Computed values

| crystal | case | functional | remark | C_Q(¹¹⁵In) [MHz] | asymmetry parameter of the nuclear quadrupole interaction |
|---|---|---|---|---|---|
| InGaZnO$_4$ in a low-density amorphous state at 5.53 g/cm³ | In atom (bonded to 5 O; 3.20 Å from the defect) at interstitial H (charge -1; as H on metal; nearest metals Ga at 1.6 Å, Zn at 2.0 Å, Ga at 2.6 Å, Zn at 3.1 Å and In at 3.2 Å) | r²SCAN | such values missed their lab check, which had only other elements; a learned potential made the glass; usually not the lowest form at this charge | -214 | 0.48 |